First-principles data

| formula | case | functional | remark | result |
|---|---|---|---|---|
| the 180° domain wall on (110) in polar orthorhombic (Pca21) Zr0.75Hf0.25O2 | with the tetragonal pattern kept and the polar layers in register, cations ordered with one Hf in each 12-atom cell | r²SCAN+rVV10 | not checked against measurements | polarisation jump ΔP across the wall, oxygen not leaving its cation tetrahedron 107.8 μC/cm2; dilatation normal to the domain wall 1 pm |
| 180° domain wall on (100) in polar orthorhombic (Pca21) Hf0.5Zr0.5O2 | with the tetragonal pattern reversed and the polar layers in register, cations ordered in planes that alternate along c, at -2% biaxial strain across the polar axis | DFT-PBEsol | not checked against measurements | ΔP across the domain wall (oxygen crossing the cation plane) 131.6 μC/cm2 |
| 180° domain wall on (010) in polar orthorhombic (Pca21) HfO2 | with the tetragonal pattern reversed and the polar layers shifted by half a cell | DFT-PBEsol | not checked against measurements | polarisation jump ΔP across the wall, oxygen not leaving its cation tetrahedron 108.7 μC/cm2 |